Task: estimate the PBEsol on r2SCAN+rVV10 geometries result for a free-standing (-111) film of 6 cation layers cut from monoclinic (P21/c) Hf0.5Zr0.5O2 (Hf and Zr in alternate planes, with 2 H2O taken up on each face, doped with 2 N for O and 1 O vacancy per 44 Å² cell, dopants in the outermost cation layer at the face with the higher vacuum level before doping) (remark: not checked against measurements; sensitive to the arrangement of H).
Answer: dopant-induced change in the vacuum energy difference across the slab (surface with higher E_vac before doping minus the opposite surface) -0.83 eV

Q: What does PBEsol on r2SCAN+rVV10 geometries give for a freestanding Hf0.5Zr0.5O2 membrane with (001) faces and 6 cation layers, derived from the polar oIII polymorph (Pca2_1) (polarization along c, alternating Hf and Zr planes, 1×2 surface cell, 2 × (OH⁻ on +P, H⁺ on −P), 2 In on Hf sites and 1 O vacancy per 53 Å² cell, dopants in the surface cation layer on the −P side) (remark: not checked against measurements; includes a lasting rearrangement of the host; sensitive to the arrangement of H)?
A: The Δ[E_vac(+P face) − E_vac(−P face)] on doping is -0.07 eV.

Task: estimate the r2SCAN+rVV10 result for a free-standing (-111) film of 6 cation layers cut from monoclinic (P21/c) Hf0.5Zr0.5O2 (Hf and Zr in alternate planes, with 2 H2O taken up on each face, doped with 2 La for Hf and 1 O vacancy per 44 Å² cell, dopants in the middle layers) (remark: not checked against measurements; sensitive to the arrangement of H; its sign can depend on which middle layer the dopants took).
Answer: dopant-induced change in the vacuum energy difference across the slab (surface with higher E_vac before doping minus the opposite surface) -0.32 eV

Task: estimate the PBEsol on r2SCAN+rVV10 geometries result for a freestanding ZrO2 membrane with (111) faces and 6 cation layers, derived from the polar oIII polymorph (Pca2_1) (polar axis c, each 1 by 2 cell of 92 Å² takes up 2 OH⁻ on the positive face and as many H⁺ on the negative, and has 1 O vacancy plus mid-film doping with 2 Al for Zr) (remark: not checked against measurements; sensitive to the arrangement of H; its sign can depend on which middle layer the dopants took).
Answer: Δ[E_vac(+P face) − E_vac(−P face)] on doping 0.13 eV